Within PBE0-1/3, NaBe$_2$Zn$_2$P$_3$ (No. 166) (ordered R$\bar{3}$m structure with 100% unlike-atom pairs) (remark: doubtful: it includes the strain energy of another functional's geometry) is found to have a ΔE relative to the R$\bar{3}$m ordered structure (67% unlike pairs) of -22.49 meV per atom.